First-principles data

Ag9Ti [C2/m, #12] | r2SCAN | dNN(Ag–Ag) 2.86 Å | nearest-neighbour Ti–Ag distance 2.87 Å
B3SiY2 [Fmmm, #69] | r2SCAN | plasma frequency ωp 4.55 eV | Fermi velocity vF (rms) 6.71 ×10⁵ m/s | ρλ 16.4 ×10⁻¹⁶ Ω m² | plasma frequency along the direction where it is lowest 4.11 eV | largest principal plasma frequency 4.81 eV | resistivity–mean free path product along the best axis 14.7 ×10⁻¹⁶ Ω m²
AuLaSi3Y [Fmmm, #69] | r2SCAN | density of states at the Fermi level with spin-orbit coupling 0.30 per eV per atom
NiPd5 [P4/mmm, #123] | r2SCAN | net magnetic moment μ 0.45 μB per atom
CaCsF6Pd [Imma, #74] | r2SCAN shifted to the HSE06 gap | n∞ 1.66 | optical dielectric constant 2.75 | refractive index at a wavelength of 589 nm 1.73 | birefringence in the long-wavelength limit 0.143 | birefringence Δn at 589 nm 0.277 | Abbe number 8.3
Ga5IrSc [P4/mmm, #123], 193Ir Mössbauer spectroscopy | r2SCAN | Ir Mössbauer isomer shift with respect to iridium metal -0.03 mm/s
CaP2Pd2Y [P-3m1, #164] | r2SCAN | 4d orbital population per Y atom (occupied states) 2.0 | EF-referenced center of mass of the occupied Y 4d partial DOS -2.95 eV | 4d orbital population per Pd atom (occupied states) 9.3 | EF-referenced center of mass of the occupied Pd 4d partial DOS -3.47 eV | 3p orbital population per P atom (occupied states) 4.1 | EF-referenced center of mass of the occupied P 3p partial DOS -3.23 eV
Au3BiMg4 [R-3m, #166] | r2SCAN | average volume of magnesium atoms by Bader partitioning 6.3 Å^3 | average volume of gold atoms by Bader partitioning 30.7 Å^3 | average volume of bismuth atoms by Bader partitioning 43.6 Å^3
β-dizinc pyrophosphate | GW (G0W0@r2SCAN) | calculated electronic band gap 7.13 eV
Ag2Br4KRb [I222, #23] | HSE06 | calculated smallest direct gap 3.37 eV | calculated E_gap with SO coupling 2.57 eV
Cl4MnZn [P2/m, #10] | r2SCAN+U+rVV10 | absolute value of the nuclear quadrupole coupling constant of manganese 7.44 MHz | highest-frequency Mn NQR line 2.15 MHz
Br6Mn2V [C2/m, #12] | r2SCAN+U+rVV10 shifted to the HSE06 gap | n∞ 1.96 | optical dielectric constant 3.84 | refractive index at a wavelength of 589 nm 2.01 | birefringence in the long-wavelength limit 0.057 | birefringence Δn at 589 nm 0.067 | Abbe number 28